DFT (r2SCAN) gives Mg2Pd21P6 (Fm-3m) a CIELAB lightness of 80, a CIE 1976 a* coordinate of -3, a CIELAB b* of 12 and a C* (CIELAB color) of 12.
DFT (r2SCAN) gives Hf6Ru5Rh (Immm) a CIELAB lightness of 74, a CIE 1976 a* coordinate of 2, a CIELAB b* of 4 and a C* (CIELAB color) of 4.
DFT (r2SCAN) predicts that YSc2MgZn4 (R-3m) has a CIELAB lightness of 77, a CIE 1976 a* coordinate of 0.00, a CIELAB b* of 1 and a C* (CIELAB color) of 1.
DFT (r2SCAN) predicts that TlSr(CO3)2 (C2/c) has a CIELAB lightness of 32, a CIE 1976 a* coordinate of 18, a CIELAB b* of -10 and a C* (CIELAB color) of 20.
DFT (r2SCAN) gives Hf2PtAs (P2_1/m) a CIELAB lightness of 71, a CIE 1976 a* coordinate of 0.00, a CIELAB b* of -2 and a C* (CIELAB color) of 2.
DFT (r2SCAN) gives ZrRuPtZn (F-43m) a CIELAB lightness of 73, a CIE 1976 a* coordinate of 3, a CIELAB b* of -3 and a C* (CIELAB color) of 4.
DFT (r2SCAN) predicts that Y6MgRu5 (Immm) has a CIELAB lightness of 74, a CIE 1976 a* coordinate of 4, a CIELAB b* of 8 and a C* (CIELAB color) of 9.
DFT (r2SCAN) predicts that Sc3Zr4TaN8 (R-3m) has a CIELAB lightness of 94, a CIE 1976 a* coordinate of -14, a CIELAB b* of 53 and a C* (CIELAB color) of 55.
DFT (r2SCAN) predicts that UCo4Sn (F-43m) has a CIELAB lightness of 80, a CIE 1976 a* coordinate of 4, a CIELAB b* of 3 and a C* (CIELAB color) of 5.
DFT (r2SCAN) predicts that PtSbS (Pca2_1) has a CIELAB lightness of 73, a CIE 1976 a* coordinate of 3, a CIELAB b* of 4 and a C* (CIELAB color) of 5.
r²SCAN+rVV10 predicts that BaAg2SiTe4 (I222) has a CIELAB lightness of 64, a CIE 1976 a* coordinate of -1, a CIELAB b* of -4 and a C* (CIELAB color) of 4.
DFT (r2SCAN) gives CaYCu2Ga4 (Amm2) a CIELAB lightness of 81, a CIE 1976 a* coordinate of 0.00, a CIELAB b* of 5 and a C* (CIELAB color) of 5.
DFT (r2SCAN) predicts that MoIr2Pt (Ama2) has a CIELAB lightness of 83, a CIE 1976 a* coordinate of 0.00, a CIELAB b* of -2 and a C* (CIELAB color) of 2.
DFT (r2SCAN) gives LaNiRhSnAs (P4/nmm) a CIELAB lightness of 76, a CIE 1976 a* coordinate of 1, a CIELAB b* of 3 and a C* (CIELAB color) of 3.
DFT (r2SCAN) predicts that Pt2ZnGa4 (R-3m) has a CIELAB lightness of 81, a CIE 1976 a* coordinate of 5, a CIELAB b* of 8 and a C* (CIELAB color) of 10.
DFT (r2SCAN) gives LaScPt2Ga (I-4m2) a CIELAB lightness of 74, a CIE 1976 a* coordinate of -1, a CIELAB b* of 15 and a C* (CIELAB color) of 15.